formula  space group  case  functional  remark  result
(11-20) WC-type MoC surface  -  8.7 Å thick layer  r²SCAN  -  average DOS within approximately ±0.2 eV of the Fermi level 0.413 states/eV per atom
InGa4As2P3  P1  -  GGA-PBEsol  -  electron effective mass m* 0.06 mₑ
L12 Pt3In  Pm-3m  Cd substituting for In, 1 in 8  LAK  -  average DOS within approximately ±0.4 eV of the Fermi level 0.643 states/eV per atom
(11-20) trigonal GaAl3N3P surface  P3m1  5.0 Å thick layer  revPBE  -  VBM depth below vacuum 4.98 eV
MgGeP2  Pna21  (010) surface, 8.2 Å film  r²SCAN  -  VBM depth below vacuum 5.71 eV
(110) monoclinic Si surface  C2/m  13.9 Å thick hydrogen-passivated film  HSE06@PBE  -  electron affinity 3.41 eV
TiSTe  -  neutral Ti vacancy in a sheet, under +3% of biaxial strain in its plane, 36-atom cell  GGA-PBEsol  doubtful  electron affinity 5.25 eV
trigonal magnesium calcium zinc oxide (MgCaZnO3)  P3m1  neutral O vacancy (next to 3 Mg and 1 Zn), calculated in a cell of 24 atoms  GGA-PBEsol  -  average outward displacement of the defect's nearest neighbors -0.033 Å; largest displacement of a host atom 0.288 Å
L11 NiCu  R-3m  neutral H at an interstitial site, calculated in a cell of 32 atoms  r²SCAN  doubtful: the cells may be in different spin or electronic states, so their differences needn't come from the stated change  average DOS within approximately ±0.4 eV of the Fermi level 0.891 states/eV per atom
(100) orthorhombic SnGeSi4 surface  Imm2  8.1 Å thick hydrogen-passivated film  HSE06@PBE  -  calculated bandgap 1.58 eV
(11-20) rhombohedral Li2SbNbO6 surface  R-3  7.8 Å thick layer  GGA-PBE  -  E_surf 1.16 J/m²
Al4GeO8  C2/m  -  r²SCAN  -  volume per atom 9.9 Å³/atom
InGaSb2  Pmn21  (100) surface, 4.4 Å film  GGA-PBEsol  -  electron affinity 3.77 eV
RuRhAl2  P4/mmm  Pd substituting for Rh, 1 in 8  PW91  doubtful  average DOS within approximately ±0.4 eV of the Fermi level 0.350 states/eV per atom
hexagonal Cu3Sn intermetallic  P63/mmc  substitutional Cd on the Sn site, 1/6 substitution  PET-OMat-S (machine-learned potential)  -  substitution energy E_sub 0.14 eV
AgTlSe  Pnma  (010) surface, 4.6 Å film  r²SCAN  -  E_surf 0.26 J/m²